{"compound": "the aqueous cleavage of the Ge-Si bond of GeH3-SiH3 (a cluster model of SiGe) by NH2O⁻", "system": "3 further explicit waters, etchant at 1 mol/L, direct path with no adduct", "method": "r2SCAN-D4/SMD//B3LYP-D4", "remark": "this method missed its lab check", "Gibbs energy change ΔG for forming the prereaction complex from the separated reactants at 25 °C [kJ mol⁻¹]": 28.1, "relative free energy of the post-cleavage intermediate carrying a new group on its center (25 °C, sum of isolated reactants set to zero) [kJ mol⁻¹]": 105.9, "ΔG of TS2 vs. separated reactants (H transfer, 25 °C) [kJ mol⁻¹]": 116.9, "ΔG of the product complex vs. separated reactants (25 °C) [kJ mol⁻¹]": 26.4}
{"compound": "the aqueous oxidation of the Ge-Ge bond of GeH(GeH3)(OH)-GeH3 (a cluster model of germanium) by peracetic acid with HF", "system": "3 further explicit waters, etchant at 1 mol/L, its parts already together, multistep oxidation", "method": "LC-ωPBE-D3(BJ)/SMD//B3LYP-D4", "remark": "this method missed its lab check", "Gibbs energy change ΔG for forming the prereaction complex from the separated reactants at 25 °C [kJ mol⁻¹]": 14.2, "ΔG(separated reactants → intermediate adduct) at 25 °C [kJ mol⁻¹]": 25.0, "Gibbs free energy of TS2 relative to the free reactants at 25 °C (2 Ge–O bonds form, Ge–Ge breaks and O–O breaks) [kJ mol⁻¹]": 133.6, "ΔG of the product complex vs. separated reactants (25 °C) [kJ mol⁻¹]": -371.4}
{"compound": "HF attack on a Zn(OH)(H2O)2-TeH cluster representing ZnTe with Zn–Te bond rupture in aqueous medium", "system": "3 further explicit waters, etchant at 1 mol/L, a path on which the metal first binds the new group", "method": "ωB97M-V/SMD//B3LYP-D4", "remark": "this method missed its lab check; includes the metal's uptake of water; the metal may hold too few waters", "Gibbs energy change ΔG for forming the prereaction complex from the separated reactants at 25 °C [kJ mol⁻¹]": -32.3, "G_rel of the 1st TS (forming Zn–F bond, 25 °C, zero at separated reactants) [kJ mol⁻¹]": -11.1, "Gibbs energy with respect to the infinitely separated reactants of the intermediate with the bond intact and a new group other than water coordinated to the metal at 25 °C [kJ mol⁻¹]": -37.0, "ΔG of the product complex vs. separated reactants (25 °C) [kJ mol⁻¹]": -6.9}
{"compound": "oxidation of the Ga–P bond in the GaP cluster model Ga(OH)2(H2O)-PH2 by H2O2 in aqueous solution", "system": "no further explicit waters, etchant at 1 mol/L, multistep oxidation", "method": "ωB97M-V/SMD//B3LYP-D4", "remark": "this method missed its lab check; includes the metal's uptake of water; the metal may hold too few waters", "Gibbs energy change ΔG for forming the prereaction complex from the separated reactants at 25 °C [kJ mol⁻¹]": 7.7, "Gibbs energy of the first transition state relative to the separated reactants (Ga-O forms, Ga-O breaks and H transfer, 25 °C) [kJ/mol]": 63.4, "ΔG(INT1) at 25 °C relative to separated reactants (scissile bond intact, incoming non-water ligand coordinated to the metal) [kJ mol⁻¹]": 10.0, "free energy at 25 °C of the second activated complex (3 hydrogen transfers) relative to the sum of the individual reactant free energies [kJ mol⁻¹]": 91.2, "ΔG(separated reactants → Int2) at 25 °C, with the bond still intact and a new ligand other than water on the metal [kJ mol⁻¹]": 27.0, "ΔG of the product complex vs. separated reactants (25 °C) [kJ mol⁻¹]": -346.2}
{"compound": "the aqueous cleavage of the W-O bond of WO2(OH)-OWO2OH (a cluster model of WO3) by H2PO4⁻", "system": "3 further explicit waters, etchant at 1 mol/L, a path on which the metal first binds the new group", "method": "LC-ωPBE-D3(BJ)/SMD//B3LYP-D4", "remark": "this method missed its lab check; includes the metal's uptake of water; the metal may hold too few waters; forms with a further bridge, which can be much lower, were left out", "Gibbs energy change ΔG for forming the prereaction complex from the separated reactants at 25 °C [kJ mol⁻¹]": -61.3, "G_rel of the 1st TS (forming W–O bond, 25 °C, zero at separated reactants) [kJ mol⁻¹]": -52.1, "ΔG(INT1) at 25 °C relative to separated reactants (scissile bond intact, incoming non-water ligand coordinated to the metal) [kJ mol⁻¹]": -78.9, "relative free energy of TS2 at 25 °C (W-O bond formation, separated reactants taken as zero) [kJ mol⁻¹]": -60.0, "ΔG(separated reactants → Int2) at 25 °C, with the bond still intact and a new ligand other than water on the metal [kJ mol⁻¹]": -76.2, "Gibbs free energy change from the isolated reactants to transition state 3 (tungsten–oxygen bond scission) at 25 °C [kJ mol⁻¹]": -37.9}
{"compound": "the aqueous cleavage of the Ti-N bond of Ti(OOH)(OH)2-NHTi(OH)3 (a cluster model of titanium nitride in peroxide) by HO2⁻ (keeping its O-O bond)", "system": "3 further explicit waters, etchant at 1 mol/L, a path on which the metal first binds the new group", "method": "ωB97M-V/SMD//B3LYP-D4", "remark": "this method missed its lab check; includes the metal's uptake of water; the metal may hold too few waters; forms with a further bridge, which can be much lower, were left out", "Gibbs energy change ΔG for forming the prereaction complex from the separated reactants at 25 °C [kJ mol⁻¹]": -46.9, "ΔG(INT1) at 25 °C relative to separated reactants (scissile bond intact, incoming non-water ligand coordinated to the metal) [kJ mol⁻¹]": -44.3, "ΔG of TS2 vs. separated reactants (H transfer, 25 °C) [kJ mol⁻¹]": -33.5, "ΔG(separated reactants → Int2) at 25 °C, with the bond still intact and a new ligand other than water on the metal [kJ mol⁻¹]": -70.4, "Gibbs free energy of TS3 (H transfer) relative to the separated reactants at 25 °C [kJ mol⁻¹]": -66.8}
{"compound": "the aqueous cleavage of the Ti-O bond of Ti(OH)3-OTi(OH)3 (a cluster model of TiO2) by H2PO4⁻", "system": "3 further explicit waters, etchant at 1 mol/L, a path on which the metal first binds the new group", "method": "ωB97M-V/C-PCM//B3LYP-D4", "remark": "this method missed its lab check; includes the metal's uptake of water; the metal may hold too few waters; forms with a further bridge, which can be much lower, were left out", "Gibbs energy change ΔG for forming the prereaction complex from the separated reactants at 25 °C [kJ mol⁻¹]": -22.6, "Gibbs energy with respect to the infinitely separated reactants of the intermediate with the bond intact and a new group other than water coordinated to the metal at 25 °C [kJ mol⁻¹]": -53.7, "ΔG(isolated reactants → transition state 2) for cleavage of the Ti–O bond at 25 °C [kJ mol⁻¹]": 2.3, "ΔG of the product complex vs. separated reactants (25 °C) [kJ mol⁻¹]": -9.3}
{"compound": "aqueous cleavage of the Ti-N bond of Ti(OOH)(OH)2-NHTi(OH)3 (a cluster model of titanium nitride in peroxide) by H2O2 (keeping its O-O bond)", "system": "3 further explicit waters, etchant at 1 mol/L, a path on which the metal first binds the new group", "method": "LC-ωPBE-D3(BJ)/SMD//B3LYP-D4", "remark": "this method missed its lab check; includes the metal's uptake of water; the metal may hold too few waters; forms with a further bridge, which can be much lower, were left out", "Gibbs energy change ΔG for forming the prereaction complex from the separated reactants at 25 °C [kJ mol⁻¹]": 2.3, "ΔG(INT1) at 25 °C relative to separated reactants (scissile bond intact, incoming non-water ligand coordinated to the metal) [kJ mol⁻¹]": 9.0, "ΔG(separated reactants → Int2) at 25 °C, with the bond still intact and a new ligand other than water on the metal [kJ mol⁻¹]": -20.8, "Gibbs free energy of TS3 (H transfer) relative to the separated reactants at 25 °C [kJ mol⁻¹]": -16.6, "G(INT3) − G(separated reactants) at 25 °C with the bond intact and a new non-water group bound to the metal [kJ mol⁻¹]": -52.9}
{"compound": "the aqueous cleavage of the Hf-O bond of Hf(OH)3-OHf(OH)3 (a cluster model of HfO2) by HF", "system": "6 further explicit waters, etchant at 1 mol/L, a path on which the metal first binds the new group", "method": "PBE0-D3(BJ)/SMD//B3LYP-D4", "remark": "this method missed its lab check; includes the metal's uptake of water; the metal may hold too few waters; forms with a further bridge, which can be much lower, were left out", "Gibbs energy change ΔG for forming the prereaction complex from the separated reactants at 25 °C [kJ mol⁻¹]": -100.1, "G_rel of the 1st TS (forming Hf–F bond, 25 °C, zero at separated reactants) [kJ mol⁻¹]": -71.7, "Gibbs energy with respect to the infinitely separated reactants of the intermediate with the bond intact and a new group other than water coordinated to the metal at 25 °C [kJ mol⁻¹]": -135.3, "ΔG(isolated reactants → transition state 2) for cleavage of the Hf–O bond at 25 °C [kJ mol⁻¹]": -79.8, "ΔG of the product complex vs. separated reactants (25 °C) [kJ mol⁻¹]": -120.7}
{"compound": "wet-chemical oxidation of the Ge-Ge bond in the germanium model cluster Ge(GeH3)2(OH)-GeH3 by aqueous H2O2 containing HF", "system": "3 further explicit waters, etchant at 1 mol/L, its parts already together, multistep oxidation", "method": "LC-ωPBE-D3(BJ)/SMD//B3LYP-D4", "remark": "this method missed its lab check", "Gibbs energy change ΔG for forming the prereaction complex from the separated reactants at 25 °C [kJ mol⁻¹]": 10.8, "ΔG(separated reactants → intermediate adduct) at 25 °C [kJ mol⁻¹]": 23.6, "free energy of the second transition state (Ge–O bond forming, Ge–Ge and O–O bonds breaking, hydrogen transfer) with respect to the isolated reactants at 25 °C [kJ mol⁻¹]": 157.0, "ΔG of the product complex vs. separated reactants (25 °C) [kJ mol⁻¹]": -361.9}
{"compound": "Si-Cl bond cleavage in Si(SiH3)3-Cl (cluster model of halogen-etched Si) by aqueous HF2⁻", "system": "6 further explicit waters, etchant at 1 mol/L, associative path", "method": "LC-ωPBE-D3(BJ)/SMD//B3LYP-D4", "remark": "this method missed its lab check", "Gibbs energy change ΔG for forming the prereaction complex from the separated reactants at 25 °C [kJ mol⁻¹]": 24.4, "ΔG(separated reactants → intermediate adduct) at 25 °C [kJ mol⁻¹]": 4.5, "ΔG of the product complex vs. separated reactants (25 °C) [kJ mol⁻¹]": -14.0}
{"compound": "the aqueous cleavage of the Si-O bond of Si(OH)2F-OSi(OH)3 (a cluster model of SiO2) by HF2⁻ with NH4⁺", "system": "3 further explicit waters, etchant at 1 mol/L, its parts already together, associative path", "method": "ωB97M-V/C-PCM//B3LYP-D4", "remark": "this method missed its lab check", "Gibbs energy change ΔG for forming the prereaction complex from the separated reactants at 25 °C [kJ mol⁻¹]": 3.0}
{"compound": "aqueous-phase reaction In(NH2)2(NH3)-NHIn(NH2)2(NH3) + H2O2 breaking the In-N bond but not the O-O bond of H2O2 (cluster model of InN)", "system": "3 further explicit waters, etchant at 1 mol/L, a path on which the metal first binds the new group", "method": "ωB97M-V/C-PCM//B3LYP-D4", "remark": "this method missed its lab check; includes the metal's uptake of water; the metal may hold too few waters; forms with a further bridge, which can be much lower, were left out", "Gibbs energy change ΔG for forming the prereaction complex from the separated reactants at 25 °C [kJ mol⁻¹]": -168.1, "G_rel of the 1st TS (forming In–O bond, 25 °C, zero at separated reactants) [kJ mol⁻¹]": -154.1, "Gibbs energy with respect to the infinitely separated reactants of the intermediate with the bond intact and a new group other than water coordinated to the metal at 25 °C [kJ mol⁻¹]": -189.0, "ΔG(isolated reactants → transition state 2) for cleavage of the In–N bond at 25 °C [kJ mol⁻¹]": -140.2, "ΔG of the product complex vs. separated reactants (25 °C) [kJ mol⁻¹]": -166.5}
{"compound": "Si-N cleavage by aqueous HO2⁻ (O-O bond preserved) in a Si(CH3)2(NH2)-NHSiH3 cluster representing SiCN", "system": "3 further explicit waters, etchant at 1 mol/L, associative path", "method": "PBE0-D3(BJ)/SMD//B3LYP-D4", "remark": "this method missed its lab check", "Gibbs energy change ΔG for forming the prereaction complex from the separated reactants at 25 °C [kJ mol⁻¹]": 8.2, "G_rel of the 1st TS (forming Si–O bond, 25 °C, zero at separated reactants) [kJ mol⁻¹]": 66.3, "ΔG(separated reactants → intermediate adduct) at 25 °C [kJ mol⁻¹]": 54.7, "G(TS2) − G(separated reactants) for Si–N bond breaking with H transfer at 25 °C [kJ mol⁻¹]": 76.0, "ΔG of the product complex vs. separated reactants (25 °C) [kJ mol⁻¹]": -0.5}
{"compound": "oxidation of the Zn–S bond in the ZnS cluster model Zn(OH)(H2O)2-SH by Br2 in aqueous solution", "system": "3 further explicit waters, etchant at 1 mol/L, multistep oxidation", "method": "LC-ωPBE-D3(BJ)/SMD//B3LYP-D4", "remark": "this method missed its lab check; includes the metal's uptake of water; the metal may hold too few waters", "Gibbs energy change ΔG for forming the prereaction complex from the separated reactants at 25 °C [kJ mol⁻¹]": 7.7, "G_rel of the 1st TS (forming S–Br bond, 25 °C, zero at separated reactants) [kJ mol⁻¹]": 12.1, "relative free energy of intermediate 1 from the separated reactants, bond intact and no new group except water on the metal, 25 °C [kJ mol⁻¹]": -17.8, "relative Gibbs free energy of intermediate 2 vs. separated reactants, target bond still intact, no new ligand other than water on the metal after oxidant cleavage, at 25 °C [kJ mol⁻¹]": -142.3, "Gibbs energy of the third intermediate relative to the separated reactants (with the bond whole and a new group other than water on the metal after the oxidant has split, 25 °C) [kJ/mol]": -164.3, "G_rel of the 4th TS (Zn–S bond-breaking step, 25 °C, separated reactants as reference) [kJ mol⁻¹]": -111.1}
{"compound": "Si-O bond cleavage of the Si(CH2Cl)(CH3)2-OSiH3 cluster for a silylated oxide or low-k film, via acid hydrolysis by H3O⁺ in water", "system": "3 further explicit waters, etchant at 1 mol/L, direct path with no adduct", "method": "ωB97M-V/C-PCM//B3LYP-D4", "remark": "this method missed its lab check; probably too high, as the hydronium must stay beside the bond", "Gibbs energy change ΔG for forming the prereaction complex from the separated reactants at 25 °C [kJ mol⁻¹]": 45.2, "TS ΔG relative to infinitely separated reactants, Si-O bond formation, Si-O bond cleavage and H transfer, 25 °C [kJ mol⁻¹]": 102.8, "ΔG of the product complex vs. separated reactants (25 °C) [kJ mol⁻¹]": 54.6}
{"compound": "H3PO4-assisted hydrolysis of the Si-O bond in the Si(OH)3-OSi(CH3)3 cluster model of a silylated oxide or low-k film, in aqueous solution", "system": "3 further explicit waters, etchant at 1 mol/L, associative path", "method": "ωB97M-V/C-PCM//B3LYP-D4", "remark": "this method missed its lab check", "Gibbs energy change ΔG for forming the prereaction complex from the separated reactants at 25 °C [kJ mol⁻¹]": 19.9, "first transition-state free energy with respect to infinitely separated reactants (silicon–oxygen bond formation and hydrogen transfer, 25 °C) [kJ mol⁻¹]": 95.5, "ΔG of the first intermediate (adduct) vs. separated reactants at 25 °C [kJ mol⁻¹]": 82.5, "free energy at 25 °C of the second activated complex (2 hydrogen transfers) relative to the sum of the individual reactant free energies [kJ mol⁻¹]": 84.7, "Gibbs free energy of the second intermediate (adduct) relative to the separated reactants at 25 °C [kJ mol⁻¹]": 87.9, "ΔG of the product complex vs. separated reactants (25 °C) [kJ mol⁻¹]": 40.6}
{"compound": "the aqueous oxidation of the Si-H bond of Si(SiH3)F2-H (a cluster model of silicon) by ClO⁻", "system": "3 further explicit waters, etchant at 1 mol/L, multistep oxidation", "method": "r2SCAN-D4/SMD//B3LYP-D4", "remark": "this method missed its lab check", "Gibbs energy change ΔG for forming the prereaction complex from the separated reactants at 25 °C [kJ mol⁻¹]": 26.2, "ΔG(separated reactants → intermediate adduct) at 25 °C [kJ mol⁻¹]": -21.9, "ΔG of TS2 relative to the separated reactants (H–O formation, Si–H and O–Cl cleavage, 25 °C) [kJ mol⁻¹]": -7.1, "ΔG of the product complex vs. separated reactants (25 °C) [kJ mol⁻¹]": -419.6}
{"compound": "cleavage of Hf-O in Hf(OH)3-OAl(OH)2(H2O) (cluster model for doped/mixed HfO2) by H3PO4, in water", "system": "3 further explicit waters, etchant at 1 mol/L, a path on which the metal first binds the new group", "method": "ωB97M-V/SMD//B3LYP-D4", "remark": "this method missed its lab check; includes the metal's uptake of water; the metal may hold too few waters; forms with a further bridge, which can be much lower, were left out", "Gibbs energy change ΔG for forming the prereaction complex from the separated reactants at 25 °C [kJ mol⁻¹]": -91.2, "G_rel of the 1st TS (forming Hf–O bond, 25 °C, zero at separated reactants) [kJ mol⁻¹]": -67.7, "Gibbs energy with respect to the infinitely separated reactants of the intermediate with the bond intact and a new group other than water coordinated to the metal at 25 °C [kJ mol⁻¹]": -123.5, "ΔG(isolated reactants → transition state 2) for cleavage of the Hf–O bond at 25 °C [kJ mol⁻¹]": -81.9, "ΔG of the product complex vs. separated reactants (25 °C) [kJ mol⁻¹]": -119.2}
{"compound": "aqueous Ge-Se scission with OH⁻ as the etching species (GeH2(OH)-SeGeH3 cluster for GeSe)", "system": "3 further explicit waters, etchant at 1 mol/L, direct path with no adduct", "method": "ωB97M-V/C-PCM//B3LYP-D4", "remark": "this method missed its lab check", "Gibbs energy change ΔG for forming the prereaction complex from the separated reactants at 25 °C [kJ mol⁻¹]": 0.5, "G(TS) − G(separated reactants) at 25 °C for forming Ge-O, breaking Ge-Se and transferring H [kJ mol⁻¹]": 30.4, "ΔG of the product complex vs. separated reactants (25 °C) [kJ mol⁻¹]": -27.5}
{"compound": "aqueous Zn-Se scission with OH⁻ as the etching species (Zn(OH)(H2O)2-SeH cluster for ZnSe)", "system": "3 further explicit waters, etchant at 1 mol/L, hydrolysis", "method": "ωB97M-V/SMD//B3LYP-D4", "remark": "this method missed its lab check; includes the metal's uptake of water; the metal may hold too few waters", "Gibbs energy change ΔG for forming the prereaction complex from the separated reactants at 25 °C [kJ mol⁻¹]": -28.5, "Gibbs energy at 25 °C of the activated complex (forming Zn···O, breaking Zn···Se) minus that of the isolated reactants [kJ mol⁻¹]": 12.5, "ΔG of the product complex vs. separated reactants (25 °C) [kJ mol⁻¹]": 4.4}
{"compound": "the aqueous cleavage of the Al-O bond of Al(OH)F(H2O)-OAl(OH)2(H2O) (a cluster model of Al2O3) by H2O2 (keeping its O-O bond)", "system": "3 further explicit waters, etchant at 1 mol/L, a path on which the metal first binds the new group", "method": "LC-ωPBE-D3(BJ)/SMD//B3LYP-D4", "remark": "this method missed its lab check; includes the metal's uptake of water; the metal may hold too few waters; forms with a further bridge, which can be much lower, were left out", "Gibbs energy change ΔG for forming the prereaction complex from the separated reactants at 25 °C [kJ mol⁻¹]": -22.4}
{"compound": "the aqueous oxidation of the Ge-Ge bond of Ge(OGeH3)3-GeH3 (a cluster model of germanium under its native oxide) by H2O2", "system": "3 further explicit waters, etchant at 1 mol/L, multistep oxidation", "method": "LC-ωPBE-D3(BJ)/SMD//B3LYP-D4", "remark": "this method missed its lab check", "Gibbs energy change ΔG for forming the prereaction complex from the separated reactants at 25 °C [kJ mol⁻¹]": 16.7, "ΔG(separated reactants → intermediate adduct) at 25 °C [kJ mol⁻¹]": 88.8, "free energy of the second transition state (Ge–O bond forming, Ge–Ge and O–O bonds breaking, hydrogen transfer) with respect to the isolated reactants at 25 °C [kJ mol⁻¹]": 142.4, "ΔG of the product complex vs. separated reactants (25 °C) [kJ mol⁻¹]": -353.2}
{"compound": "aqueous H2O2 oxidation of Si–H in Si(SiH3)F2-H with NH3 present, a cluster model of Si", "system": "3 further explicit waters, etchant at 1 mol/L, its parts already together, multistep oxidation", "method": "ωB97M-V/C-PCM//B3LYP-D4", "remark": "this method missed its lab check", "Gibbs energy change ΔG for forming the prereaction complex from the separated reactants at 25 °C [kJ mol⁻¹]": 28.7, "first transition-state free energy with respect to infinitely separated reactants (silicon–oxygen bond formation and hydrogen transfer, 25 °C) [kJ mol⁻¹]": 30.0, "ΔG(separated reactants → intermediate adduct) at 25 °C [kJ mol⁻¹]": -8.0, "ΔG of the product complex vs. separated reactants (25 °C) [kJ mol⁻¹]": -468.6}
{"compound": "the aqueous cleavage of the In-N bond of InCl2(H2O)-NHIn(OH)2(H2O) (a cluster model of InN) by HF2⁻", "system": "3 further explicit waters, etchant at 1 mol/L, a path on which the metal first binds the new group", "method": "ωB97M-V/SMD//B3LYP-D4", "remark": "this method missed its lab check; includes the metal's uptake of water; the metal may hold too few waters; forms with a further bridge, which can be much lower, were left out", "Gibbs energy change ΔG for forming the prereaction complex from the separated reactants at 25 °C [kJ mol⁻¹]": -40.8, "G_rel of the 1st TS (forming In–F bond, 25 °C, zero at separated reactants) [kJ mol⁻¹]": -15.5, "Gibbs energy with respect to the infinitely separated reactants of the intermediate with the bond intact and a new group other than water coordinated to the metal at 25 °C [kJ mol⁻¹]": -58.0, "G(TS2) − G(separated reactants) for In–N bond breaking with H transfer at 25 °C [kJ mol⁻¹]": 1.4, "ΔG of the product complex vs. separated reactants (25 °C) [kJ mol⁻¹]": -79.4}
{"compound": "HF attack on a SiF3-OSiH3 cluster representing SiO2 with Si–O bond rupture in aqueous medium", "system": "4 further explicit waters, etchant at 1 mol/L, associative path", "method": "r2SCAN-D4/SMD//B3LYP-D4", "remark": "this method missed its lab check", "Gibbs energy change ΔG for forming the prereaction complex from the separated reactants at 25 °C [kJ mol⁻¹]": 18.2, "ΔG of the first intermediate (adduct) vs. separated reactants at 25 °C [kJ mol⁻¹]": -10.4, "relative free energy of TS2 at 25 °C (Si-O bond formation, separated reactants taken as zero) [kJ mol⁻¹]": 9.1, "Gibbs free energy of the second intermediate (adduct) relative to the separated reactants at 25 °C [kJ mol⁻¹]": 0.3, "Gibbs energy of the third reaction intermediate (adduct) minus the summed Gibbs energies of the individual reactants at 25 °C [kJ mol⁻¹]": -7.0, "G_rel of the 4th TS (Si–O bond-breaking step, 25 °C, separated reactants as reference) [kJ mol⁻¹]": 15.1}
{"compound": "reaction of H3PO4 with Sb(OH)2-OSb(OH)2 in water that cleaves its Sb-O bond (cluster model of the native oxide of an III-V compound of Sb)", "system": "3 further explicit waters, etchant at 1 mol/L, associative path", "method": "PBE0-D3(BJ)/SMD//B3LYP-D4", "remark": "this method missed its lab check", "Gibbs energy change ΔG for forming the prereaction complex from the separated reactants at 25 °C [kJ mol⁻¹]": -5.5}
{"compound": "H3PO4 attack on a Si(OH)2F-OSiH3 cluster representing SiO2 with Si–O bond rupture in aqueous medium", "system": "no further explicit waters, etchant at 1 mol/L, associative path", "method": "DLPNO-CCSD(T)/CBS//B3LYP-D4 plus ωB97M-V/SMD solvation", "remark": "this method missed its lab check", "Gibbs energy change ΔG for forming the prereaction complex from the separated reactants at 25 °C [kJ mol⁻¹]": 15.2, "G_rel of the 1st TS (forming Si–O bond, 25 °C, zero at separated reactants) [kJ mol⁻¹]": 43.8, "ΔG of the first intermediate (adduct) vs. separated reactants at 25 °C [kJ mol⁻¹]": 38.9, "ΔG of TS2 vs. separated reactants (H transfer, 25 °C) [kJ mol⁻¹]": 67.4, "Gibbs free energy of the second intermediate (adduct) relative to the separated reactants at 25 °C [kJ mol⁻¹]": 59.6, "Gibbs free energy change from the isolated reactants to transition state 3 (silicon–oxygen bond scission) at 25 °C [kJ mol⁻¹]": 60.6}
{"compound": "the aqueous cleavage of the Si-As bond of SiF3-AsH2 (a cluster model of arsenic-doped silicon) by HF", "system": "3 further explicit waters, etchant at 1 mol/L, associative path", "method": "DLPNO-CCSD(T)/CBS//B3LYP-D4 plus ωB97M-V/SMD solvation", "remark": "this method missed its lab check", "Gibbs energy change ΔG for forming the prereaction complex from the separated reactants at 25 °C [kJ mol⁻¹]": 41.8, "ΔG of the first intermediate (adduct) vs. separated reactants at 25 °C [kJ mol⁻¹]": 19.3, "relative free energy of TS2 at 25 °C (Si-O bond formation, separated reactants taken as zero) [kJ mol⁻¹]": 57.8, "Gibbs free energy of the second intermediate (adduct) relative to the separated reactants at 25 °C [kJ mol⁻¹]": 54.1, "Gibbs free energy of TS3 (Si-As bond cleavage and H transfer) relative to the separated reactants at 25 °C [kJ mol⁻¹]": 59.1}
{"compound": "aqueous cleavage of the Si-O bond of Si(C(CH3)3)(OH)2-OSiH3 (a cluster model of a low-k film or a silane's monolayer) by water (helped by H3PO4)", "system": "3 further explicit waters, etchant at 1 mol/L, associative path", "method": "r2SCAN-D4/SMD//B3LYP-D4", "remark": "this method missed its lab check", "Gibbs energy change ΔG for forming the prereaction complex from the separated reactants at 25 °C [kJ mol⁻¹]": 3.6, "ΔG(separated reactants → intermediate adduct) at 25 °C [kJ mol⁻¹]": 115.6, "ΔG of the product complex vs. separated reactants (25 °C) [kJ mol⁻¹]": 26.2}
{"compound": "the aqueous cleavage of the Al-N bond of Al(OH)2(H2O)-NHAl(OH)2(H2O) (a cluster model of AlN) by acetic acid", "system": "3 further explicit waters, etchant at 1 mol/L, a path on which the metal first binds the new group", "method": "LC-ωPBE-D3(BJ)/SMD//B3LYP-D4", "remark": "this method missed its lab check; includes the metal's uptake of water; the metal may hold too few waters; forms with a further bridge, which can be much lower, were left out", "Gibbs energy change ΔG for forming the prereaction complex from the separated reactants at 25 °C [kJ mol⁻¹]": -15.9, "first transition-state free energy with respect to infinitely separated reactants (aluminum–oxygen bond formation and hydrogen transfer, 25 °C) [kJ mol⁻¹]": -0.6, "Gibbs energy with respect to the infinitely separated reactants of the intermediate with the bond intact and a new group other than water coordinated to the metal at 25 °C [kJ mol⁻¹]": -25.9, "ΔG of the product complex vs. separated reactants (25 °C) [kJ mol⁻¹]": -67.7}
{"compound": "aqueous Y-O scission with OH⁻ as the etching species (YCl2(H2O)-OY(OH)2(H2O) cluster for Y2O3)", "system": "3 further explicit waters, etchant at 1 mol/L, hydrolysis", "method": "ωB97M-V/C-PCM//B3LYP-D4", "remark": "this method missed its lab check; includes the metal's uptake of water; the metal may hold too few waters; forms with a further bridge, which can be much lower, were left out", "Gibbs energy change ΔG for forming the prereaction complex from the separated reactants at 25 °C [kJ mol⁻¹]": -194.8, "ΔG(separated reactants → TS) at 25 °C for Y–O rupture [kJ mol⁻¹]": -143.6, "ΔG of the product complex vs. separated reactants (25 °C) [kJ mol⁻¹]": -173.8}